Within GGA-PBEsol, a nanosheet of hafnium silicon telluride is found to have a vacuum work function of 4.66 eV. Within r²SCAN, a sheet of VTe2 is found to have a vacuum work function of 5.01 eV. A sheet of MoTe2 (-0.8% biaxial strain in its plane) was studied in GGA-PBE, where its vacuum work function equals 4.38 eV. A nanosheet of V$_{3}$SSe$_{2}$Te$_{3}$ (keeping the Pt$_{3}$SSe$_{2}$Te$_{3}$ lattice) was studied in rev-vdW-DF2 (remark: doubtful), where its vacuum work function equals 5.41 eV. Within GGA-PBEsol, a sheet of SnP5 is found to have a vacuum work function of 4.88 eV. Within GGA-PBEsol, a nanosheet of CuSnO$_{2}$ (+0.8% in-plane biaxial strain) is found to have a vacuum work function of 5.10 eV. Within GGA-PBEsol, a sheet of IrO2 (+0.5% biaxial strain in its plane) is found to have a vacuum work function of 6.28 eV. A sheet of Cu2SeTe was studied in r²SCAN (remark: doubtful), where its vacuum work function equals 5.81 eV. A sheet of MoReS2Se2 (+4.5% uniaxial strain in its plane, at right angles to a shortest lattice vector) was studied in PBE+SOC (remark: doubtful), where its vacuum work function equals 4.87 eV. A nanosheet of AlVTe$_{4}$ was studied in GGA-PBEsol, where its vacuum work function equals 4.97 eV. A nanosheet of titanium(IV) telluride was studied in r²SCAN, where its vacuum work function equals 4.97 eV. A nanosheet of TiPO$_{3}$ was studied in GGA-PBEsol, where its vacuum work function equals 4.54 eV.